1. Pd4 Pt3 Rh1 (space group Pmm2): DFT (r2SCAN) μ_0M_s 0.38 T, degree of spin polarisation at the Fermi energy -32 %